Simulation summary

formula & system & theory & remark & quadrupolar coupling constant of ⁹¹Zr [MHz] & asymmetry parameter of the electric-field-gradient (EFG) tensor \\
\hline
monoclinic O$_2$Zr & complex of a Ca atom occupying a Zr lattice site and an O vacancy defect, charge -1, spin 1/2, on the O site with 3 Zr at a mean 2.09 Å, about C1 symmetry, nucleus: Zr with 7 O at 2.06 to 2.27 Å, 3.4 Å from the atom with the most spin & HSE06 hybrid DFT & not checked against measurements & -26.6 & 0.32 \\